Formula	Functional	Remark	Result
Nb₃Pt(100)/KF(100)	r2SCAN+rVV10	this method failed a lab check: work of separation	work per unit area to separate the interface into two free surfaces 0.885 J/m²
ferroelectric orthorhombic HfO₂(100)/KBr(100)	r2SCAN+rVV10	-	work per unit area to separate the interface into two free surfaces 0.361 J/m²; minimum distance across the interface d_min 2.66 angstrom; interface dipole 1.51 eV
R-3m Sr2NI(10-14) on F-43m InP(110)	r2SCAN+rVV10	-	work per unit area to separate the interface into two free surfaces 0.686 J/m²; minimum distance across the interface d_min 2.28 angstrom; interface dipole -1.63 eV
bilayer NbTe₂I₂	r2SCAN+rVV10	this method failed a lab check: work of separation	energy per unit area required to separate the layers 0.239 J/m²
Fm-3m Au(110) on Ibam Ba2ZnSb2(011), fit 4	r2SCAN+rVV10	this method failed a lab check: work of separation	work per unit area to separate the interface into two free surfaces 1.72 J/m²
In(110)/Nb₄N₅(100), fit 4	r2SCAN+rVV10	-	work per unit area to separate the interface into two free surfaces 1.33 J/m²; minimum distance across the interface d_min 2.39 angstrom; work function difference (In minus Nb₄N₅) 0.898 eV
Sb₂S₃(100)/MoO₃(100)	r2SCAN+rVV10	-	work per unit area to separate the interface into two free surfaces 0.203 J/m²; minimum distance across the interface d_min 3.00 angstrom; interface dipole -0.916 eV
I-42d CuAlSe2(103) on I-42d CuInSe2(103)	r2SCAN+rVV10	-	work per unit area to separate the interface into two free surfaces 1.50 J/m²; minimum distance across the interface d_min 2.40 angstrom; interface dipole 0.00197 eV